First-principles data

- amorphous Al2O3 with 7.2×10¹⁴ OH/cm², reaction OH* + Hacac → acac* + H2O (Hacac = acetylacetone (enol)), in-plane cell area 1.11 nm²: r2SCAN+rVV10 (remark: not checked against measurements; one patch of a glass that a learned potential made; the slab has a lower form) reaction energy (from the separated reactants to the separated products, with the surface annealed) -0.44 eV
- glassy phosphosilicate network of composition Si32P4O74 with 0.125 P atoms per Si, reaction P-O + H2O → P-OH + H-O of one molecule with one P-O bond, at one 1.56 Å bond of the attacked PO4 unit, selected for low transition-state energy, the leaving O bridging 1 P and 1 Si at an angle of 153°: rev-vdW-DF2 on r2SCAN+rVV10 geometries (remark: the same calculation in r2SCAN+rVV10 missed its lab check on reaction energies; the glass is a bond-switching model) reaction energy (from the free gas and the empty glass, negative if favourable) -0.04 eV
- hydrogenated a-SiCN containing 39 atom % H (Si36N22C28H54 supercell), reaction Si-C + NH3 → Si-NH2 + H-C of one molecule with one Si-C bond, at a typical Si–C linkage of 1.9 Å, target Si bonded to 1 N and 3 C, leaving C to 1 H and 3 Si, with Si–C–X angles of 104°, 110° and 121°: r2SCAN on r2SCAN+rVV10 geometries (remark: the same calculation in r2SCAN+rVV10 missed its lab check on reaction energies; the glass is a bond-switching model) reaction energy (from the free gas and the empty glass, negative if favourable) 1.97 eV
- Al(CH3CH(CH2)CH3)3I* → Al(CH3CH(CH2)CH3)3* + I* on the Al-terminated Al3Ta(110) surface: optB88-vdW//rev-vdW-DF2 (remark: this method puts whole depositions too far uphill) reaction energy (each species adsorbed separately) 0.05 eV
- β-Si3N4(10-10) (NH2: 4.5 nm⁻², NH: 4.5 nm⁻²), etch step (*N)3Si(NH2) + HF(g) + HF(g) → (*N)2SiF(NH2) + *NH + HF(g) (HF breaking the Si-N back bond, with a second HF as the proton's relay), A_cell = 1.32 nm²: r2SCAN+rVV10 (remark: not checked against measurements) reaction energy (from the separated reactants to the separated products) -0.52 eV, reaction energy (from the separated reactants to the separated products, at the best site found) -0.85 eV, reaction energy (from the separated reactants to the adsorbed products, before desorption) -1.48 eV
- the reaction CH2NCH* → CH2NC* + H* on Si-terminated IrSi(011) (axes b < a < c): r2SCAN+rVV10//rev-vdW-DF2 (remark: not checked against measurements) reaction energy (each species adsorbed separately) -0.09 eV
- Si(100)-(2×1), with one H on each dimer atom, reaction EtOH → OEt* + H* (by O-H scission, opening one of the surface's Si-Si bonds; EtOH = ethanol), 1.18 nm² cell: ωB97M-V//r2SCAN+rVV10 (remark: not checked against measurements) reaction energy (from the separated reactants to the adsorbed products) -1.02 eV
- Ir–hfac bond cleavage on Ir(211) (Ir(hfac)(CO)2* → Ir(CO)2* + hfac*), hfac: hexafluoroacetylacetonate: RPBE//rev-vdW-DF2 (remark: this method puts whole depositions too far uphill) reaction energy (each species adsorbed separately) -1.18 eV